First-principles data

* Mg2Te3O8 [C2/c, No. 15], conduction electrons: HSE06+SOC thermopower S with 1e+18 carriers/cm³ at 900 K -772 μV K⁻¹, thermopower S with 1e+19 carriers/cm³ at 900 K -574 μV K⁻¹, thermopower S with 1e+20 carriers/cm³ at 900 K -375 μV K⁻¹, thermopower S with 1e+21 carriers/cm³ at 900 K -175 μV K⁻¹
* alpha-HgI2, conduction electrons: HSE06+SOC thermopower S with 1e+18 carriers/cm³ at 900 K -450 μV K⁻¹, thermopower S with 1e+19 carriers/cm³ at 900 K -258 μV K⁻¹, thermopower S with 1e+20 carriers/cm³ at 900 K -109 μV K⁻¹
* Sr4Al6O12Se [I-43m], holes: HSE06+SOC (remark: The holes are so heavy that they may hop rather than move in bands, which the calculation assumes) thermopower S with 1e+18 carriers/cm³ at 900 K 793 μV K⁻¹, thermopower S with 1e+19 carriers/cm³ at 900 K 595 μV K⁻¹, thermopower S with 1e+20 carriers/cm³ at 900 K 395 μV K⁻¹, thermopower S with 1e+21 carriers/cm³ at 900 K 189 μV K⁻¹
* Ba4Nb2O9 [P-3m1, No. 164], p-type transport: HSE06+SOC thermopower S with 1e+18 carriers/cm³ at 900 K 846 μV K⁻¹, thermopower S with 1e+19 carriers/cm³ at 900 K 647 μV K⁻¹, thermopower S with 1e+20 carriers/cm³ at 900 K 449 μV K⁻¹, thermopower S with 1e+21 carriers/cm³ at 900 K 252 μV K⁻¹
* InGaO3 II, conduction electrons: HSE06+SOC thermopower S with 1e+18 carriers/cm³ at 900 K -455 μV K⁻¹, thermopower S with 1e+19 carriers/cm³ at 900 K -261 μV K⁻¹, thermopower S with 1e+20 carriers/cm³ at 900 K -102 μV K⁻¹
* Zn4V2O9 [P21], holes: r2SCAN+SOC thermopower S with 1e+18 carriers/cm³ at 900 K 762 μV K⁻¹, thermopower S with 1e+19 carriers/cm³ at 900 K 564 μV K⁻¹, thermopower S with 1e+20 carriers/cm³ at 900 K 365 μV K⁻¹, thermopower S with 1e+21 carriers/cm³ at 900 K 162 μV K⁻¹
* tetragonal BaWO4, p-type transport: HSE06+SOC thermopower S with 1e+18 carriers/cm³ at 900 K 864 μV K⁻¹, thermopower S with 1e+19 carriers/cm³ at 900 K 666 μV K⁻¹, thermopower S with 1e+20 carriers/cm³ at 900 K 468 μV K⁻¹, thermopower S with 1e+21 carriers/cm³ at 900 K 270 μV K⁻¹
* C12H18BaN8O10 [C2], holes: r2SCAN+SOC thermopower S with 1e+18 carriers/cm³ at 900 K 759 μV K⁻¹, thermopower S with 1e+19 carriers/cm³ at 900 K 561 μV K⁻¹, thermopower S with 1e+20 carriers/cm³ at 900 K 361 μV K⁻¹, thermopower S with 1e+21 carriers/cm³ at 900 K 153 μV K⁻¹
* K2TiS3 [C2/c, No. 15], conduction electrons: r2SCAN+SOC thermopower S with 1e+18 carriers/cm³ at 900 K -709 μV K⁻¹, thermopower S with 1e+19 carriers/cm³ at 900 K -517 μV K⁻¹, thermopower S with 1e+20 carriers/cm³ at 900 K -317 μV K⁻¹, thermopower S with 1e+21 carriers/cm³ at 900 K -108 μV K⁻¹
* orthorhombic CaHfO3, p-type transport: HSE06+SOC thermopower S with 1e+18 carriers/cm³ at 900 K 816 μV K⁻¹, thermopower S with 1e+19 carriers/cm³ at 900 K 618 μV K⁻¹, thermopower S with 1e+20 carriers/cm³ at 900 K 421 μV K⁻¹, thermopower S with 1e+21 carriers/cm³ at 900 K 234 μV K⁻¹
* HgCdTe2 [R3m, No. 160], conduction electrons: r2SCAN+SOC (remark: The undoped crystal's own electrons and holes change the coefficient by 10 μV/K or more up to 10¹⁸ per cm³ at 600 K and up to 10¹⁹ at 900 K, and the second set's often at heavier doping and lower temperature too. Those values hang on the gap, and on giving electrons and holes the same relaxation time. r2SCAN can close a real gap. HSE06 gives these bands a gap of 0.32 eV) thermopower S with 1e+18 carriers/cm³ at 900 K -71 μV K⁻¹, thermopower S with 1e+19 carriers/cm³ at 900 K -97 μV K⁻¹
* Wadsley–Roth Nb12WO33, conduction electrons: HSE06+SOC thermopower S with 1e+18 carriers/cm³ at 900 K -646 μV K⁻¹, thermopower S with 1e+19 carriers/cm³ at 900 K -448 μV K⁻¹, thermopower S with 1e+20 carriers/cm³ at 900 K -254 μV K⁻¹, thermopower S with 1e+21 carriers/cm³ at 900 K -104 μV K⁻¹